DFT results

According to r²SCAN, FeGa4Mn3 (P4/mmm) (remark: the magnetic order is undecided) has a net magnetic moment μ of 0.1 μB per atom.
At the the study of doping limits (r2SCAN+rVV10, against HSE06's band edges) level, CaSbSe4Y (P2/m) shows a CBM energy minus n-type Fermi-level pinning energy of 0.81 eV, a p-type doping limit above the VBM of 0.20 eV and a higher of the two doping limits, each measured into the gap from its band edge of 0.81 eV.
According to r²SCAN, TaW7 (Im-3m) has a net magnetic moment μ of 0.0 μB per atom.
At the r²SCAN level, the H4Li3Rh (0 0 1) surface (Cmcm) shows a surface energy of 0.4 J/m^2.
According to the study of adsorption in HSE06 (starting from r2SCAN's structures), the AlO6Y3 (1 0 0) surface (Cmc21) has a HSE06 ΔE_ads(F) of -0.312 eV.
At the r²SCAN level, CdMg5S6 (C2/m) shows a net magnetic moment μ of 0.0 μB per atom.
According to GGA-PBEsol, Al18In17MnP36 (Pm) has a ρ_calc of 3.69 g/cm^3, a decomposition energy ΔE_d (compound minus competing phases) of 43 meV atom⁻¹ and a density of states at the Fermi level of 0.06 per eV per atom.
At the r²SCAN level, KLiO7P2Zn (P21/c) shows a bulk modulus B of 47 GPa.
According to r2SCANh, In7O28SbSi8 (C2) has a calculated VBM–CBM gap of 3.4 eV.
According to the study of doping limits (r2SCAN+rVV10, against HSE06's band edges), gamma-In2Se3 (P61) has a CBM energy minus n-type Fermi-level pinning energy of -0.24 eV and a p-type doping limit above the VBM of 0.52 eV.
According to GGA-PBEsol, Heusler AlFe2V has a shear modulus of 148 GPa and a tensile modulus of 369 GPa.
According to GGA-PBEsol, Nb2OsB2 (P4/mnc) has a ρ_calc of 11.24 g/cm^3, a decomposition energy ΔE_d (compound minus competing phases) of 24 meV atom⁻¹ and a density of states at the Fermi level of 0.49 per eV per atom.
According to r²SCAN, the GeSiZr (0 1 0) surface (Cmcm) has an electron work function of 4.2 eV.
At the HSE level, O2Si (C2/m) shows a calculated VBM–CBM gap of 7.7 eV. As measured, O2Si (quartz, P3121) has a band gap of 9.0 eV (approximate).
According to r2SCANh, InLi3Nb8O22 (P1) has a calculated minimum vertical gap between the valence and conduction bands of 1.93 eV, a calculated E_gap with SO coupling of 1.86 eV, a ρ_calc of 4.93 g/cm^3 and a decomposition energy ΔE_d (compound minus competing phases) of 54 meV atom⁻¹.
According to r2SCAN+U, SrLu7W8O32 (P1) has a bulk modulus B of 162 GPa.